First-principles data

| Compound | Symmetry | Theory | Shear modulus μ [GPa] | Young's modulus E [GPa] |
|---|---|---|---|---|
| Ag3AsS4 (silver thioarsenate) | Pmn21 | r2SCAN+rVV10 | 13 | 37 |